r2SCAN meta-GGA run on Mg2Zn3HgO6 in C2 (remark: doubtful: the cell and its end members may not have kept one structure) finished: energy of mixing ΔE_mix (reference states: Mg₅HgO₆ and Zn₅HgO₆, both in space group C2/m) = -3.065 meV/atom